Computed values

Crystal	Space group	System	measured	Theory	Remark	Formation energy [eV per atom]
S1 Se1 Sn1	C2/m	-	-	DFT-LDA	-	-0.4
Ge1 S2	P4$_{2}$/nmc	-	Ge1 S2 (phase not stated): formation enthalpy = -125.4 kJ/mol (298 K)	PBE+D3(BJ)	-	-0.4
Hf3TaWC5	Imm2	-	-	PET-MAD-S 1.6 (machine-learned potential)	-	-0.8
Au3 Ca3 P1 Sb2	P-6	-	-	AM05	doubtful: it includes the strain energy of another functional's geometry	-0.8
N1 Nb1 Ta1	P31m	-	-	PET-MAD-S 1.6 (machine-learned potential)	-	-1.1
HfZrBr4Cl4	P2	-	-	PET-MAD-S 1.6+D3(BJ) (machine-learned potential)	-	-2.0
chalcopyrite LiGaSe$_{2}$	-	-	-	r2SCAN meta-GGA	-	-1.1
Pt2 Se4 Te2 Ti1	-	two-dimensional crystal	-	r2SCAN meta-GGA	-	-0.6
S4 Sn1 Ti1	Cm	-	-	PBE+D3(BJ)	-	-0.9
In2AlSb3	I-4m2	-	-	DFT (PBEsol)	-	-0.1
Mg1 O6 Ta1 V1	Amm2	-	-	r2SCAN meta-GGA	-	-2.7
Sc2Se2Te	R-3m	-	-	rVV10	-	-1.5
O4 Ti1 Zr1	I4$_{1}$/a	-	O4 Ti1 Zr1 (Pbcn): formation enthalpy = -2024.1 kJ/mol (298 K)	DFT (PBEsol)	-	-3.4
Hf1 O8 Ti1 V2	C222	-	-	DFT (PBEsol)	-	-2.9
Cd1 In1 O4 Sc1	R3m	-	-	SevenNet-l3i5+D3(BJ) (machine-learned potential)	-	-2.1
Hf1 Te2	P-3m1	-	-	optB88-vdW	-	-0.9
Nb1 Ta1 Te8	P422	-	-	RPBE	-	-0.3
Ge1 O4 Si1	C222$_{1}$	-	-	SevenNet-0 (machine-learned potential)	-	-2.2
K1 Rb1 Sr6	P-6m2	-	-	DFT (PBEsol)	-	0.1
Ba2 Cd1 O6 Sr3	Pmm2	-	-	DFT (PBEsol)	-	-2.4
In1 O7 Sc1 Si2	C2	-	-	DFT-LDA	doubtful: it includes the strain energy of another functional's geometry	-3.1
1T-TiTe$_{2}$	P-3m1	-	formation enthalpy = -50.9 kcal/mol	rev-vdW-DF2	-	-0.7
Ag4 Ge1 Pb2 S8 Si1	C2	-	-	MACE-MPA-0 (machine-learned potential)	-	-0.3
K2Na2AsCl	Pmn21	-	-	DFT (PBEsol)	-	-0.8